- (10-10) Ag6LaSr2 surface (#191), 14.2 Å thick: PBEsol electronic DOS in a window of about ±0.2 eV centered on the Fermi energy 0.532 states/eV per atom
- ordered Ga0.75Al0.25N (#121), neutral Ga vacancy (site 2 of 2), relative to the pure elements, supercell of 32 atoms: MACE-MPA-0+D3(BJ) (machine-learned potential) formation energy 7.39 eV
- AsMnRh (#186), neutral Mn-on-Rh antisite, simulation box of 36 atoms: r2SCAN electronic DOS in a window of about ±0.4 eV centered on the Fermi energy 0.419 states/eV per atom, spin polarization P close to the Fermi level 13.24 %, total spin magnetic moment of the cell 47.74 μ_B, highest spin moment of any atom 3.976 μ_B
- (11-20) CGaNb2 MAX phase surface, 6.2 Å thick: optPBE-vdW work function 3.77 eV
- ordered Ga0.7Al0.3 (#12): PET-OMAD-S (machine-learned potential) (remark: doubtful: it relaxed to a cell whose proportions differ from the given one's by over 8%) G_VRH 6.30 GPa, Hill-averaged Young's modulus 18.26 GPa, VRH Poisson's ratio 0.450, polycrystalline longitudinal elastic wave velocity v_l 3.534 km/s, isotropic aggregate V_S 1.066 km/s, Θ_D (elastic) 140.5 K
- Pt2Al3 (P-3m1), Pb substituting for Pt, 1 in 18: optB86b-vdW electronic DOS in a window of about ±0.4 eV centered on the Fermi energy 0.180 states/eV per atom
- La2FeCoSn2N2 (P-4m2): PBEsol+DMFT maximum dynamically screened moment of a d shell in the paramagnetic state 1.955 μ_B, largest instantaneous d-shell magnetic moment 2.328 μ_B, quasiparticle mass renormalization 2.748
- As2GeSiTe4Zr4 (#121): LDA (remark: doubtful: it includes the strain energy of another functional's geometry) excess enthalpy over a mechanical mixture of P-4m2 Zr2GeAsTe2 and P-4m2 Zr2SiAsTe2 3.133 meV atom⁻¹
- HLiPd (#123), neutral H vacancy, simulation box of 48 atoms: r2SCAN average outward displacement of the defect's nearest neighbors -0.017 angstrom, maximum atomic displacement in the host lattice 0.170 angstrom
- Ga2MnRh3 (#164), neutral Mn-on-Rh antisite (next to 6 Ga and 2 Mn), simulation box of 36 atoms: AM05 electronic DOS in a window of about ±0.4 eV centered on the Fermi energy 0.420 states/eV per atom, spin polarization P close to the Fermi level 10.62 %, total spin magnetic moment of the cell 29.22 μ_B, highest spin moment of any atom 3.680 μ_B
- MoIr2Al (P4/mmm), (110) surface, 8.0 Å film: r2SCAN work function 4.81 eV
- Pd2TeSe6 (P-31m), (11-20) surface, 10.1 Å film: r2SCAN mean nearest-neighbour (NN) spacing 2.508 angstrom, film thickness measured between the outermost atomic centers 9.034 angstrom, minimum distance between any two atoms 2.422 angstrom
- Ag7Sn3 (#12): r2SCAN mean bond length at the Sn site for 12-fold coordination 3.031 angstrom
- AlNb5 (#12): LDA electronic DOS in a window of about ±0.4 eV centered on the Fermi energy 0.956 states/eV per atom
- (10-10) Ir2Rh surface (#164), 9.3 Å thick: r2SCAN+SOC electronic DOS in a window of about ±0.2 eV centered on the Fermi energy 1.207 states/eV per atom
- NbSn3S8 (P3m1), Br substituting for S (site 3 of 8), 1 in 24: HSE06+D3(BJ) electronic DOS in a window of about ±0.4 eV centered on the Fermi energy 0.222 states/eV per atom
- (110) AlCuIrRu surface (#99), 6.1 Å thick: r2SCAN+D3(BJ) calculated band gap E_g 0.00 eV
- Hf2PtS4Se2 (P3m1), As substituting for Se (next to 3 Hf), 12.5% As: r2SCAN+D3(BJ) (remark: doubtful: the moment doesn't fit the electron count, so bands are partly filled on this k-mesh) total spin magnetic moment of the cell 0.743 μ_B, highest spin moment of any atom 0.201 μ_B
- O2S2SnSr2 (#12), Se atom occupying a S lattice site, 1/8 substitution: PBEsol substitutional energy 0.27 eV
- O2Si, (10-11) film, thickness ~14 Å, S replacing the outermost O atoms: r2SCAN E_vac − E_CBM 5.08 eV
- (110) BaPdS2 surface (#63), 11.3 Å thick: HSE06 calculated band gap E_g 1.70 eV
- (110) Al4Ir2NiPt surface (#99), 6.2 Å thick: r2SCAN surface energy per unit area 1.86 J m⁻²
- BiNbTi2Zr4 (#38): PBEsol mean atomic volume 20.4 Å^3/atom
- (10-11) Co6Ti7 surface (#166), 8.3 Å thick: HSE06 calculated band gap E_g 0.00 eV
- MnNiSn (F-43m), (110) surface, 6.1 Å film: LDA total magnetic moment per atom 1.43 Bohr magnetons per atom
- VMo2B2 (P4/mbm): PET-OMAD-S (machine-learned potential) (remark: without LO-TO splitting) highest Γ-point phonon frequency 672 cm-1
- Ga6N3As2Sb (Cm), Sn substituting for Ga (site 4 of 6), 1 in 18: optPBE-vdW electronic DOS in a window of about ±0.4 eV centered on the Fermi energy 0.068 states/eV per atom
- Sc2Nb2Fe2SiGe3 (Cm): r2SCAN+rVV10 formation energy from the elements -0.52 eV atom⁻¹
- Al3Ga4P7 (#44), In atom occupying a Ga lattice site (site 2 of 2), 1/8 substitution: r2SCAN a-axis lattice constant 3.888 angstrom, unit cell dimension b 27.21 angstrom, unit-cell parameter c 5.490 angstrom, mean distance between the dopant and its 4 nearest neighbours 2.516 angstrom, change in average atomic volume 1.715 %
- Sc4ZrN4 (I4/m), In substituting for Sc, 1 in 16: PBEsol substitutional energy 4.42 eV
- B4NP3 (#44): r2SCAN+rVV10 mean atomic volume 14.6 Å^3/atom
- (010) In2N3Sc surface (#71), 4.6 Å thick: PBEsol surface energy per unit area 0.93 J m⁻²